compound & symmetry & system & method & result \\
\hline
Ta$_{36}$InSi$_{17}$C$_{18}$ & R3m & - & r2SCAN & bulk modulus B 232 GPa \\
LuBiAsCl$_3$ & P$\bar{3}$ & - & r²SCAN+rVV10 & ρ$_{calc}$ 5.13 g/cm³; decomposition energy (negative if stable) 58 meV atom⁻¹; crystal binding energy relative to isolated atoms 4.06 eV atom⁻¹ \\
Zr$_2$Mn$_2$FeAl & Cmcm & - & r2SCAN & maximum atomic magnetic moment μ$_{max}$ 3.25 Bohr magnetons; magnetization 0.00 T; Fermi-level spin polarization magnitude 0.00 %; energetic preference for ferromagnetism over the lowest-lying alternative ordering -13 meV per magnetic atom \\
ScTiSb & P4/nmm & - & r²SCAN+rVV10 & G 49 GPa; Young modulus 126 GPa \\
ScMo$_3$B$_8$ & Fmmm & (111) surface plane & r2SCAN & surface energy γ 1.72 J/m2 \\
Sr$_2$CaGeI$_2$ & C2/m & - & r²SCAN+rVV10 & calculated band gap 0.69 eV \\
La6AuTe5 & P-3m1 & - & r²SCAN+D4 & G 22 GPa; Young modulus 58 GPa \\
LaY$_3$O$_6$ & R3 & - & r²SCAN+U ΔSCF, scaled to measurement & estimated E$_{abs}$ (Ce³⁺, lowest 4f→5d) 3.23 eV \\